First-principles data

According to DD-r2SCANH with spin-orbit coupling, orthorhombic TaAl₂LiN₄ in Pmn2₁ has an excess of the least direct gap over the band gap by DD-r2SCANH of 0.22 eV.
At the DD-r2SCANH with spin-orbit coupling level, rhombohedral ScInB₂O₆ in R3̄ shows an excess of the least direct gap over the band gap by DD-r2SCANH of 0.31 eV.
According to DD-r2SCANH with spin-orbit coupling, tetragonal HgGeF₆ in P4₂/m has an excess of the least direct gap over the band gap by DD-r2SCANH of 0.08 eV.
According to DD-r2SCANH with spin-orbit coupling, rhombohedral zinc cyanamide in R3̄m has an excess of the least direct gap over the band gap by DD-r2SCANH of 1.26 eV.
According to DD-r2SCANH with spin-orbit coupling, tetragonal GaAgSiTe₄ in I4̄ has an excess of the least direct gap over the band gap by DD-r2SCANH of 0.33 eV.
At the DD-r2SCANH with spin-orbit coupling level, hexagonal TiMgRb₃Br₉ in P6₃ shows an excess of the least direct gap over the band gap by DD-r2SCANH of 0.02 eV.
According to DD-r2SCANH, orthorhombic Al₂MgSiN₄ in Cmc2₁ has an excess of the least direct gap over the band gap by DD-r2SCANH of 0.02 eV.
At the DD-r2SCANH with spin-orbit coupling level, tetragonal Ga₂BeSe₄ in I4̄ shows an excess of the least direct gap over the band gap by DD-r2SCANH of 0.00 eV.